First-principles data

HSE06 on r2SCAN geometries predicts that an O atom (bonded to 2 In, 1 Ga and 1 Zn; 3.55 Å from the defect) at an O vacancy (charge 0; the missing O was bonded to 2 In and 1 Zn; nearest metals Zn at 1.7 Å, In at 1.9 Å, In at 2.4 Å, Zn at 2.9 Å and Zn at 3.1 Å) in amorphous InGaZnO4 (cooled at 270 K/ps) (remark: such values missed their lab check; a learned potential made the glass) has a quadrupole coupling C_Q of ¹⁷O of 3.19 MHz.